With PBEsol, we obtain for Ge1 Si1 Ta2 V2 (#99) (remark: doubtful: the cell is unstable against strain in DFT) a single-crystal elastic constant C11 of 239.4 GPa, a single-crystal elastic constant C12 of 255.4 GPa, a single-crystal elastic constant C13 of 130.6 GPa, a single-crystal elastic constant C33 of 398.8 GPa and a single-crystal elastic constant C44 of 111.8 GPa.
Calculations on As1 Ge1 P1 Sn1 (#160) with PET-OMat-S (machine-learned potential) yield a single-crystal elastic constant C11 of 76.42 GPa, a single-crystal elastic constant C12 of 71.67 GPa, a single-crystal elastic constant C13 of 9.10 GPa, a single-crystal elastic constant C33 of 35.09 GPa and a single-crystal elastic constant C44 of 25.05 GPa.
Calculations on Hg1 Mg1 O2 (#166) with PET-OMAD-S+D3(BJ) (machine-learned potential) yield a single-crystal elastic constant C11 of 162.0 GPa, a single-crystal elastic constant C12 of 58.26 GPa, a single-crystal elastic constant C13 of 59.60 GPa, a single-crystal elastic constant C33 of 433.4 GPa and a single-crystal elastic constant C44 of -3.36 GPa.
Calculations on Cl2 Cs1 Cu1 (#129) with PBEsol (remark: doubtful: the cell is unstable against strain in DFT) yield a single-crystal elastic constant C11 of 35.02 GPa, a single-crystal elastic constant C12 of 42.34 GPa, a single-crystal elastic constant C13 of 8.64 GPa, a single-crystal elastic constant C33 of 41.71 GPa and a single-crystal elastic constant C44 of 4.87 GPa.
Calculations on Cu2 Ru1 Ti1 (#216) with HSEsol (remark: doubtful: the cell is unstable against strain in DFT) yield a single-crystal elastic constant C11 of 188.3 GPa, a single-crystal elastic constant C12 of 199.6 GPa and a single-crystal elastic constant C44 of 88.08 GPa.
Calculations on Ca1 Cd2 Mg2 (#139) with PBEsol (remark: doubtful: the cell is unstable against strain in DFT) yield a single-crystal elastic constant C11 of 24.23 GPa, a single-crystal elastic constant C12 of 48.74 GPa, a single-crystal elastic constant C13 of 37.52 GPa, a single-crystal elastic constant C33 of 63.40 GPa and a single-crystal elastic constant C44 of 19.73 GPa.
Calculations on Pb3ZnS2Se2 (R3m) with PBEsol (remark: doubtful: the cell is unstable against strain in DFT) yield a single-crystal elastic constant C11 of -92.21 GPa, a single-crystal elastic constant C12 of 214.2 GPa, a single-crystal elastic constant C13 of 38.95 GPa, a single-crystal elastic constant C33 of 75.24 GPa and a single-crystal elastic constant C44 of -98.93 GPa.
With PET-OMat-S (machine-learned potential), we obtain for H3 Ni1 Zn1 (#221) (remark: doubtful: the cell is unstable against strain in DFT) a single-crystal elastic constant C11 of 191.1 GPa, a single-crystal elastic constant C12 of 62.60 GPa and a single-crystal elastic constant C44 of -13.67 GPa.
Calculations on Cu2 Ga1 Sb1 Se4 (#121) with PBEsol (remark: doubtful: the cell is unstable against strain in DFT) yield a single-crystal elastic constant C11 of 79.86 GPa, a single-crystal elastic constant C12 of 62.14 GPa, a single-crystal elastic constant C13 of 54.52 GPa, a single-crystal elastic constant C33 of 69.30 GPa and a single-crystal elastic constant C44 of -27.51 GPa.
Calculations on V7Cr (I4/mmm) with PET-OMat-S (machine-learned potential) yield a single-crystal elastic constant C11 of 193.5 GPa, a single-crystal elastic constant C12 of 198.0 GPa, a single-crystal elastic constant C13 of 135.8 GPa, a single-crystal elastic constant C33 of 250.9 GPa and a single-crystal elastic constant C44 of -3.03 GPa.
With PBEsol, we obtain for Ge1 Hf2 N4 (#164) (remark: doubtful: the cell is unstable against strain in DFT) a single-crystal elastic constant C11 of 216.0 GPa, a single-crystal elastic constant C12 of 130.9 GPa, a single-crystal elastic constant C13 of 109.3 GPa, a single-crystal elastic constant C33 of 354.6 GPa and a single-crystal elastic constant C44 of -25.00 GPa.
Calculations on Ag4SnSb (P4/mmm) with PET-MAD-S 1.6 (machine-learned potential) yield a single-crystal elastic constant C11 of 62.22 GPa, a single-crystal elastic constant C12 of 74.72 GPa, a single-crystal elastic constant C13 of 68.57 GPa, a single-crystal elastic constant C33 of 137.4 GPa and a single-crystal elastic constant C44 of 20.42 GPa.